First-principles data

According to rVV10, Pb2BiNbO6 [No. 25] has a min. optical phonon freq. at Γ (imag. as negative) of -127.7 cm⁻¹.
According to MACE-MPA-0 (machine-learned potential), TiSi [Cmmm] (-3.6% uniaxial strain along [001]) has a min. optical phonon freq. at Γ (imag. as negative) of 158.7 cm⁻¹.
According to PBE, In4AlN2Sb3 [No. 160] has a min. optical phonon freq. at Γ (imag. as negative) of 22.00 cm⁻¹.
At the PET-OMat-S (machine-learned potential) level, TaN [P63/mmc] (-1.5% biaxial strain in the (0001) plane) shows a min. optical phonon freq. at Γ (imag. as negative) of 122.5 cm⁻¹.